Simulation summary

| crystal | space group | method | remark | highest-frequency Γ mode without LO–TO splitting [cm-1] | experiment |
|---|---|---|---|---|---|
| hexagonal CaAl2O4 | - | r2SCAN | without LO-TO splitting | 895 | - |
| Sr2P2S6 | #14 | r2SCAN | without LO-TO splitting | 612 | - |
| CaZr2TeO8 | #65 | r2SCAN | without LO-TO splitting | 793 | - |
| MoCoB | Pnma | r2SCAN | without LO-TO splitting | 597 | - |
| barium palladium fluoride BaPdF5 | #2 | r2SCAN | without LO-TO splitting | 600 | - |
| KPt2S3 | R-3m | r2SCAN | without LO-TO splitting | 353 | - |
| Nb3Sb2Te5 | #217 | r2SCAN | without LO-TO splitting | 246 | - |
| palladium selenide Pd5Se8 | #216 | r2SCAN | without LO-TO splitting | 239 | - |
| rubidium manganese arsenide RbMnAs | #129 | r2SCAN+rVV10 | without LO-TO splitting | 226 | - |
| vanadium oxide VO2 | #87 | r2SCAN+U | without LO-TO splitting | 785 | VO2 (low-temperature phase, P21/c): highest zone-centre phonon 710 cm⁻¹ (infrared-active, E perpendicular to a_m, infrared spectroscopy) |
| LiGaRh4O8 | F-43m | r2SCAN | without LO-TO splitting | 622 | - |
| strontium hafnium tungsten oxide SrHfWO6 | #163 | r2SCAN | without LO-TO splitting | 791 | - |
| barium yttrium sulfide BaY2S4 | #63 | r2SCAN+rVV10 | without LO-TO splitting | 349 | - |
| strontium palladium oxide SrPd4O8 | #166 | r2SCAN | without LO-TO splitting | 573 | - |
| zinc manganese tin oxide ZnMnSnO4 | #91 | r2SCAN+U | without LO-TO splitting | 649 | - |
| strontium calcium vanadium oxide SrCa2V2O8 | #148 | r2SCAN | without LO-TO splitting | 902 | - |
| Cu2CoSiO5 | C2/m | r2SCAN+U | without LO-TO splitting | 966 | - |
| rubidium potassium thallium chloride Rb3KTl4Cl8 | #166 | r2SCAN+rVV10 | without LO-TO splitting | 157 | - |
| barium tungsten nitride BaWN3 | #12 | r2SCAN | has imaginary modes; without LO-TO splitting | 1300 | - |
| Sc2V2O7 | Fd-3m | r2SCAN+U | has imaginary modes; without LO-TO splitting | 809 | - |
| CaAg6F8 | R-3 | r2SCAN | without LO-TO splitting | 365 | - |
| strontium calcium vanadium fluoride SrCaVF6 | #163 | r2SCAN+U | without LO-TO splitting | 485 | - |
| Ca(AsF6)2 | #122 | r2SCAN | without LO-TO splitting | 761 | - |
| berlinite (AlPO4) | #152 | r2SCAN | without LO-TO splitting | 1229 | - |
| LaTiSbO6 | #149 | r2SCAN | without LO-TO splitting | 680 | - |
| hafnium zirconium sulfide HfZr2S6 | #12 | r2SCAN+rVV10 | without LO-TO splitting | 339 | - |
| yttrium bismuth oxide Y3BiO3 | #12 | r2SCAN | without LO-TO splitting | 529 | - |
| Ti3SiC2 | P63/mmc | r2SCAN | without LO-TO splitting | 682 | highest zone-centre phonon 673 cm⁻¹ (highest Raman-active mode, A1g, Raman spectroscopy) |
| cesium sodium erbium chloride Cs2NaErCl6 | #225 | r2SCAN+rVV10 | without LO-TO splitting | 300 | - |
| ScNbO4 | C2/c | r2SCAN | without LO-TO splitting | 808 | - |
| Ag2HgSnTeS3 | #8 | r2SCAN+rVV10 | without LO-TO splitting | 339 | - |
| tetragonal Pt2Si | - | r2SCAN | without LO-TO splitting | 333 | - |